DFT results

amorphous SiO$_{2}$ with 4.1 OH/nm², reaction O-[C4H12NSi]* + TiCl4 → O-TiCl3* + [C4H12NSi]Cl at a full inhibitor layer of bis(dimethylamino)dimethylsilane (bound by SiMe2(NMe2)2 + H* → SiC4H12N* + C2H7N; 2.1 per nm²), 1.45 nm² cell by r2SCAN+rVV10 (remark: one patch of a glass that a learned potential made; the slab has a lower form) -> TS bond length of the reacting Si–Cl pair 2.45 Å, TS bond length of the reacting Ti–O pair 2.22 Å, TS bond length of the reacting Si–O pair 1.84 Å, TS bond length of the reacting Ti–Cl pair 2.45 Å